rev-vdW-DF2 gives LiCdCl$_{3}$ (Cmc2$_{1}$) an electron band mass of 0.44 mₑ.

PBEsol gives MgCd2Hg2Te5 (Imm2) (remark: doubtful: the gap is so narrow that the bands may be inverted) an electron band mass of 0.03 mₑ.

PBEsol gives PbAg$_{2}$S$_{2}$ (I4$_{1}$/amd) an electron band mass of 0.20 mₑ.

vdW-DF3-opt2 gives lithium orthoantimonate (Li$_{3}$SbO$_{4}$) (P$\bar{4}$3n) an electron band mass of 0.51 mₑ.

PBEsol+D3 gives 4H-zinc sulfide an electron band mass of 0.17 mₑ. As measured, ZnS (phase not stated) has an electron mass of 0.28 m_e (300 K).

PBEsol gives Pb$_{7}$Se$_{6}$Te (R3m) an electron band mass of 0.37 mₑ.

r2SCAN gives ZnCdSn2O6 (R3) an electron band mass of 0.20 mₑ.

LAK predicts that SnGeSi$_{2}$O$_{8}$ (Pm) (at the lattice parameters of TiGeSi$_{2}$O$_{8}$) has an electron band mass of 0.41 mₑ.

rVV10 gives C$_{4}$H$_{12}$Ag$_{2}$N$_{4}$O$_{8}$Pt (P2$_{1}$/c) (pressurized to 0.5 GPa) an electron band mass of 1.73 mₑ.

HSE06+D3(BJ) gives C$_{8}$H$_{8}$N$_{2}$O$_{2}$ (C2/c) (pressurized to 3 GPa) an electron band mass of 1.52 mₑ.

r²SCAN+rVV10 gives AlNF (C2/m) (remark: doubtful: the gap is so narrow that the bands may be inverted) an electron band mass of 0.55 mₑ.

vdW-DF-cx gives Bi$_{2}$SO$_{5}$ (P1) (pressurized to 7.5 GPa) an electron band mass of 0.45 mₑ.

AM05 gives RbTaP2O8 (C2/m) (+0.5% uniaxial strain along [001]) (remark: doubtful) an electron band mass of 1.07 mₑ.

r2SCAN predicts that FeSbO4 (I41md) has an electron band mass of 0.60 mₑ.

PBEsol gives MgCd$_{7}$S$_{5}$Se$_{3}$ (P3m1) an electron band mass of 0.10 mₑ.

PBEsol gives Hf$_{2}$Ge$_{2}$TiO$_{10}$ (R3m) (remark: doubtful) an electron band mass of 1.78 mₑ.